| Compound | Space group | Method | Result |
|---|---|---|---|
| C₁₀H₆O₆ | C2/c, no. 15 | r²SCAN+rVV10 | carbon 2p occupation number per atom 2.4; centroid of the occupied C 2p PDOS (E_VBM = 0) -5.44 eV; hydrogen 1s occupation number per atom 0.6; centroid of the occupied H 1s PDOS (E_VBM = 0) -7.09 eV; oxygen 2p occupation number per atom 4.4; centroid of the occupied O 2p PDOS (E_VBM = 0) -4.88 eV |
| V₂CsSbO₈ | P3̄, no. 147 | DFT (r2SCAN) | cesium 5p occupation number per atom 6.0; centroid of the occupied Cs 5p PDOS (E_VBM = 0) -5.24 eV; vanadium 3d occupation number per atom 2.9; centroid of the occupied V 3d PDOS (E_VBM = 0) -2.76 eV; antimony 5s occupation number per atom 0.6; centroid of the occupied Sb 5s PDOS (E_VBM = 0) -7.82 eV |
| WHfBaN₄ | P2₁/m, no. 11 | DFT (r2SCAN) | barium 5p occupation number per atom 6.0; centroid of the occupied Ba 5p PDOS (E_VBM = 0) -11.94 eV; hafnium 5d occupation number per atom 2.0; centroid of the occupied Hf 5d PDOS (E_VBM = 0) -3.01 eV; tungsten 5d occupation number per atom 3.6; centroid of the occupied W 5d PDOS (E_VBM = 0) -3.77 eV |
| Bi₄InLa₂ | P4̄m2, no. 115 | r²SCAN+rVV10 | bismuth 6s occupation number per atom 1.7; centre of gravity of the occupied Bi 6s states with respect to the Fermi energy -11.06 eV; bismuth 6p occupation number per atom 3.3; centre of gravity of the occupied Bi 6p states with respect to the Fermi energy -2.60 eV |
| Sc3ZrSn2N2 | P3m1 | DFT (r2SCAN) | scandium 3d occupation number per atom 1.7; centre of gravity of the occupied Sc 3d states with respect to the Fermi energy -2.69 eV; zirconium 4d occupation number per atom 2.9; centre of gravity of the occupied Zr 4d states with respect to the Fermi energy -2.67 eV; tin 5s occupation number per atom 1.5; centre of gravity of the occupied Sn 5s states with respect to the Fermi energy -7.57 eV |
| Ga₅CoSr | P4/mmm, no. 123 | DFT (r2SCAN) | cobalt 3d occupation number per atom 8.0; centre of gravity of the occupied Co 3d states with respect to the Fermi energy -1.53 eV; gallium 4s occupation number per atom 1.2; centre of gravity of the occupied Ga 4s states with respect to the Fermi energy -5.89 eV; gallium 4p occupation number per atom 2.1; centre of gravity of the occupied Ga 4p states with respect to the Fermi energy -2.95 eV |
| BaMgGa2Al | I-4m2 | DFT (r2SCAN) | barium 5p occupation number per atom 5.9; centre of gravity of the occupied Ba 5p states with respect to the Fermi energy -13.47 eV; gallium 4s occupation number per atom 1.3; centre of gravity of the occupied Ga 4s states with respect to the Fermi energy -6.31 eV; gallium 4p occupation number per atom 2.8; centre of gravity of the occupied Ga 4p states with respect to the Fermi energy -2.14 eV |
| C6H6Br2Cl2CuN4 | C2/c | r²SCAN+rVV10 | copper 3d occupation number per atom 9.4; centroid of the occupied Cu 3d PDOS (E_VBM = 0) -2.23 eV; carbon 2p occupation number per atom 2.6; centroid of the occupied C 2p PDOS (E_VBM = 0) -5.29 eV; nitrogen 2p occupation number per atom 3.7; centroid of the occupied N 2p PDOS (E_VBM = 0) -5.99 eV |
| gadolinium pyrosilicate | C2/m, no. 12 | DFT (r2SCAN) | gadolinium 5d occupation number per atom 1.1; centroid of the occupied Gd 5d PDOS (E_VBM = 0) -2.67 eV; gadolinium 4f occupation number per atom 7.1; centroid of the occupied Gd 4f PDOS (E_VBM = 0) -1.97 eV; silicon 3p occupation number per atom 0.9; centroid of the occupied Si 3p PDOS (E_VBM = 0) -3.85 eV |
| ScPd3Sn2 | Cmmm | DFT (r2SCAN) | scandium 3d occupation number per atom 1.7; centre of gravity of the occupied Sc 3d states with respect to the Fermi energy -2.75 eV; palladium 4d occupation number per atom 9.4; centre of gravity of the occupied Pd 4d states with respect to the Fermi energy -3.48 eV; tin 5s occupation number per atom 1.5; centre of gravity of the occupied Sn 5s states with respect to the Fermi energy -7.54 eV |
| Al₅RuZr | P4/mmm, no. 123 | DFT (r2SCAN) | zirconium 4d occupation number per atom 3.4; centre of gravity of the occupied Zr 4d states with respect to the Fermi energy -2.53 eV; ruthenium 4d occupation number per atom 7.8; centre of gravity of the occupied Ru 4d states with respect to the Fermi energy -2.80 eV; aluminum 3p occupation number per atom 2.0; centre of gravity of the occupied Al 3p states with respect to the Fermi energy -3.68 eV |
| Ti₂SiAs₃ | P4̄m2, no. 115 | DFT (r2SCAN) | titanium 3d occupation number per atom 3.0; centre of gravity of the occupied Ti 3d states with respect to the Fermi energy -2.13 eV; silicon 3p occupation number per atom 2.8; arsenic 4s occupation number per atom 1.6; centre of gravity of the occupied As 4s states with respect to the Fermi energy -11.26 eV; arsenic 4p occupation number per atom 3.6 |
| Cs2Rb2Sb2O5 | Cm | r²SCAN+rVV10 | antimony 5p occupation number per atom 1.8; centroid of the occupied Sb 5p PDOS (E_VBM = 0) -2.83 eV; oxygen 2p occupation number per atom 5.1; centroid of the occupied O 2p PDOS (E_VBM = 0) -1.83 eV |
| Sn₄Rh₅Sr₂ | Fmmm, no. 69 | DFT (r2SCAN) | rhodium 4d occupation number per atom 8.6; centre of gravity of the occupied Rh 4d states with respect to the Fermi energy -2.27 eV; tin 5s occupation number per atom 1.4; centre of gravity of the occupied Sn 5s states with respect to the Fermi energy -7.97 eV; tin 5p occupation number per atom 2.7; centre of gravity of the occupied Sn 5p states with respect to the Fermi energy -3.26 eV |
| V₄S₉Br₄ | P4/nmm, no. 129 | r²SCAN+rVV10 | vanadium 3d occupation number per atom 3.8; centroid of the occupied V 3d PDOS (E_VBM = 0) -1.90 eV; sulfur 3p occupation number per atom 4.2; centroid of the occupied S 3p PDOS (E_VBM = 0) -3.68 eV; bromine 4p occupation number per atom 5.4; centroid of the occupied Br 4p PDOS (E_VBM = 0) -2.56 eV |
| SnGa₁₁Ag | C2/m, no. 12 | DFT (r2SCAN) | tin 5s occupation number per atom 1.5; centre of gravity of the occupied Sn 5s states with respect to the Fermi energy -6.52 eV; tin 5p occupation number per atom 2.2; centre of gravity of the occupied Sn 5p states with respect to the Fermi energy -3.10 eV |
| Pd₈VMg₂ | C2/m, no. 12 | DFT (r2SCAN) | vanadium 3d occupation number per atom 3.6; centre of gravity of the occupied V 3d states with respect to the Fermi energy -1.88 eV; palladium 4d occupation number per atom 9.4; centre of gravity of the occupied Pd 4d states with respect to the Fermi energy -2.77 eV |
| Bi₂AcLi₂Cs | P3̄m1, no. 164 | r²SCAN+rVV10 | cesium 5p occupation number per atom 6.0; centroid of the occupied Cs 5p PDOS (E_VBM = 0) -9.48 eV; actinium 6d occupation number per atom 2.0; actinium 5f occupation number per atom 0.4; centroid of the occupied Ac 5f PDOS (E_VBM = 0) -1.99 eV; bismuth 6s occupation number per atom 1.6 |
| Cu₂BaSiSe₄ | I222, no. 23 | r²SCAN+rVV10 | barium 5p occupation number per atom 6.0; centroid of the occupied Ba 5p PDOS (E_VBM = 0) -13.65 eV; copper 3d occupation number per atom 9.8; centroid of the occupied Cu 3d PDOS (E_VBM = 0) -2.22 eV; silicon 3p occupation number per atom 2.3; selenium 4p occupation number per atom 4.8 |
| MgGa6Al | P4/mmm | DFT (r2SCAN) | gallium 4s occupation number per atom 1.1; centre of gravity of the occupied Ga 4s states with respect to the Fermi energy -6.33 eV; gallium 4p occupation number per atom 2.2; centre of gravity of the occupied Ga 4p states with respect to the Fermi energy -3.98 eV; aluminum 3p occupation number per atom 2.0; centre of gravity of the occupied Al 3p states with respect to the Fermi energy -4.28 eV |
| Au₂Ag₃Sc₄ | P3̄m1, no. 164 | DFT (r2SCAN) | scandium 3d occupation number per atom 1.9; centre of gravity of the occupied Sc 3d states with respect to the Fermi energy -2.02 eV; silver 4d occupation number per atom 9.8; centre of gravity of the occupied Ag 4d states with respect to the Fermi energy -5.11 eV; gold 5d occupation number per atom 9.6; centre of gravity of the occupied Au 5d states with respect to the Fermi energy -5.35 eV |
| Sc6Ni2Sb | Immm | DFT (r2SCAN) | scandium 3d occupation number per atom 1.9; centre of gravity of the occupied Sc 3d states with respect to the Fermi energy -1.57 eV; nickel 3d occupation number per atom 8.8; centre of gravity of the occupied Ni 3d states with respect to the Fermi energy -2.39 eV; antimony 5s occupation number per atom 1.6; centre of gravity of the occupied Sb 5s states with respect to the Fermi energy -10.42 eV |
| SnIn₂AgBa | Imm2, no. 44 | DFT (r2SCAN) | indium 5p occupation number per atom 2.4; centre of gravity of the occupied In 5p states with respect to the Fermi energy -2.89 eV; tin 5s occupation number per atom 1.4; centre of gravity of the occupied Sn 5s states with respect to the Fermi energy -7.56 eV; tin 5p occupation number per atom 3.2; centre of gravity of the occupied Sn 5p states with respect to the Fermi energy -2.49 eV |
| MnFe3As4 | Pm | DFT (r2SCAN) | arsenic 4p occupation number per atom 3.7; centre of gravity of the occupied As 4p states with respect to the Fermi energy -4.21 eV |